Calculations on a (010) slab of LuNi in #62 (4.0 Å film) with SOGGA yield a work function of 3.36 eV.

With HISS+SOC, we obtain for a (10-10) slab of ZrNiAuAl in #164 (11.0 Å film) a work function of 3.78 eV.

With vdW-DF-cx, we obtain for a (100) slab of Sr2Pt2Sn in #15 (9.8 Å film) a work function of 2.81 eV.

With AM05, we obtain for a (10-11)-oriented film of Co2PdNi2 (about 9 Å thick (on the ordered crystal's own axes), with Pt for the outermost Pd) a work function of 4.52 eV.